First-principles data

| crystal | symmetry | theory | color coordinate L* | CIELAB a* | CIELAB yellow-blue coordinate b* | plasma energy (minimum over polarisation directions) [eV] | intermediate-to-maximum principal plasma frequency ratio | integrated solar absorptance A_sol of an optically flat surface [%] |
|---|---|---|---|---|---|---|---|---|
| intermetallic Pr2Cu5Al5 | Pmmm | r2SCAN | 78 | 0.00 | -2 | 4.42 | 0.98 | 43 |